r²SCAN gives Na3Tl2Br5 (C2/m) a formation energy of -1.54 eV atom⁻¹.
GGA-PBEsol predicts that the (100) surface of SrMgPdSi2 (I-4m2, #119) (6.3 Å film) has a DOS within ~0.2 eV of EF of 0.437 states/eV per atom.
PBEsol+DMFT gives the Pd(Ta) defect in TaCo2 (Fd-3m, #227) (1 in 8) a maximum PM-phase persistent d-shell moment of 0.280 μB and a maximum short-time (τ = 0) d-shell moment of 1.482 μB.
SevenNet-l3i5 (machine-learned potential) gives the Ge(B) defect (site 2 of 2) in copper tetraborate (CuB4O7) (Cmcm, #63) (1 in 16) a substitution energy of 3.32 eV.
vdW-DF-C09 gives the (010) surface of Ba6NO3F2 (C2/m, #12) (5.9 Å film) a DOS within ~0.2 eV of EF of 0.136 states/eV per atom.
LDA gives the V(Ga)^0 defect (next to 4 P) in Ga8P5Sb3 (R3, #146) (32-atom cell, from the pure elements) (remark: doubtful: it includes the strain energy of another functional's geometry) a defect formation energy of 2.49 eV.
HSE predicts that the (110) surface of Sr4Mg5La (P4/mmm, #123) (8.6 Å film) (remark: doubtful: it includes the strain energy of another functional's geometry) has a surface energy per unit area of 0.55 J m⁻².
GGA-PBEsol predicts that the (100) surface of HoRu2Si2 (I4/mmm, #139) (4.1 Å film) has a total magnetic moment per atom of 0.74 μ_B/atom.
r²SCAN gives Na substituting for Nb (5-fold site) in Ba2Nb5O9 (P4/mmm) (1 in 10) a DOS within ~0.4 eV of EF of 0.139 states/eV per atom.
HSE gives the (11-20) surface of MgMoN2 (P63/mmc) (4.3 Å film) (remark: doubtful: it includes the strain energy of another functional's geometry) a surface energy per unit area of 3.19 J m⁻².
vdW-DF3-opt1 gives a 2D sheet of platinum(IV) selenide (PtSe2) an ionization energy of 5.85 eV.
HSE gives Ge substituting for Si (next to 5 Ni and 4 Pt) in PtNi3Si2 (P4mm) (1 in 8) a substitution energy of 0.78 eV.